First-principles data

According to binary-encounter-Bethe (BEB) theory on G0W0 levels//ωB97X-D3(BJ), gaseous MeCp (name: methylcyclopentadienyl radical) (remark: not checked against measurements) has a total ionization cross section at an incident electron energy of 10 eV of 0.533 Å², a total ionization cross section at an incident electron energy of 12 eV of 1.15 Å², a total ionization cross section at an incident electron energy of 15 eV of 2.66 Å², a total ionization cross section at an incident electron energy of 20 eV of 5.89 Å², a total ionization cross section at an incident electron energy of 30 eV of 10.6 Å² and a total ionization cross section at an incident electron energy of 50 eV of 14.4 Å².
According to r²SCAN+rVV10, the reaction Sn(NH3)* + 4 F* → Sn vacancy + SnF4(NH3)(g) at a top Sn atom (originally bonded to 5 O and 1 F) on fluorine-terminated rutile SnO2(110) at 9.3 F nm⁻² (1.29 nm² cell) (remark: not checked against measurements; a state may be metastable; sensitive to the slab's thickness) has a desorption energy of the volatile etch product of 5.64 eV.